Simulation summary

| Formula | Space group | Functional | Plasma frequency [eV] | rms electron group velocity at EF [×10⁵ m/s] | Resistivity–mean free path product (ρλ) [×10⁻¹⁶ Ω m²] | Lowest free-carrier plasma energy [eV] | Maximum plasma frequency [eV] | Resistivity × MFP along the best axis [×10⁻¹⁶ Ω m²] |
|---|---|---|---|---|---|---|---|---|
| Mg2RhIr5B2 | P4/mbm | r2SCAN | 3.93 | 3.84 | 14.7 | 2.66 | 5.69 | 7.50 |